Simulation summary

CeCaF6 (Amm2, no. 38), no spin
functional: r2SCAN
formation energy: -4.03 eV per atom

hexagonal ZrBaSe3 (P6_3/mmc, no. 194)
functional: PBE
formation energy: -1.62 eV per atom

Pd3Ti2 (Cmcm, no. 63)
functional: PBE
formation energy: -0.60 eV per atom

Mn2MgCa2As2O2 (R-3m, no. 166)
functional: r2SCAN
formation energy: -1.50 eV per atom

AlHSe (Pnnm, no. 58)
functional: r²SCAN+rVV10
formation energy: -0.56 eV per atom

ReWC (P6_3/mmc, no. 194)
functional: r2SCAN
formation energy: 0.16 eV per atom

CrP2O7 (C2, no. 5)
functional: r²SCAN+rVV10
formation energy: -2.28 eV per atom

PdIr2OsTa4 (P4/mmm, no. 123)
functional: r2SCAN
formation energy: -0.46 eV per atom

CoMn2Ge2 (I4/mmm, no. 139)
functional: r2SCAN
formation energy: 0.02 eV per atom

CrMnTe2 (Pmma, no. 51)
functional: PBE
formation energy: -0.04 eV per atom

Cs4AsI (Pmn21)
functional: r²SCAN+rVV10
formation energy: -0.89 eV per atom

Li2Si2O5 (P-4)
functional: r2SCAN
formation energy: -2.75 eV per atom
experiment: Li2Si2O5 (phase not stated): formation enthalpy = -2560.9 kJ/mol, or -2.9491 eV/atom (single crystal, 298.15 K, solution calorimetry)

ZrScTlS4 (C2/c, no. 15)
functional: r²SCAN+rVV10
formation energy: -1.66 eV per atom

Ta2Gd2C3 (R-3m, no. 166)
functional: r²SCAN+rVV10
formation energy: -0.56 eV per atom

SiI2Cl (C2/m, no. 12)
functional: rev-vdW-DF2
formation energy: -0.62 eV per atom

VFeLiO4 (Cmcm, no. 63)
functional: r²SCAN+U
formation energy: -2.21 eV per atom

InZn3Mn12C4 (Im-3m, no. 229)
functional: PBE
formation energy: 0.01 eV per atom

LuGeSi (I4_1/amd, no. 141)
functional: PBE
formation energy: -0.53 eV per atom

Ru3Ge3As4 (Im-3m, no. 229)
functional: r2SCAN
formation energy: -0.17 eV per atom

HgZr5Se4 (R3m)
functional: r2SCAN
formation energy: -1.24 eV per atom

MnY2O4 (I4/mmm, no. 139)
functional: r²SCAN+U
formation energy: -3.21 eV per atom

Rb3Mn2O8 (R-3m)
functional: r2SCAN
formation energy: -1.73 eV per atom

In4SrAs4 (P-3m1, no. 164)
functional: PBE
formation energy: -0.43 eV per atom

Hg2Na3 (P4_2/mnm, no. 136)
functional: r2SCAN
formation energy: -0.23 eV per atom
experiment: formation enthalpy = -0.193 eV/atom